{"compound": "monoclinic zirconia", "system": "N_O-Sc_Zr complex, charge +1, spin 1/2, on the O site with 3 Zr at a mean 2.09 Å, about C1 symmetry, nucleus: Zr with 7 O at 2.04 to 2.29 Å, 3.11 Å from the atom with the most spin", "method": "PBEsol on HSE06 geometries", "remark": "the isotropic part is numerically unsure by about 3 MHz; the isotropic part lacks core polarization", "isotropic ⁹¹Zr HFCC [MHz]": -20.5}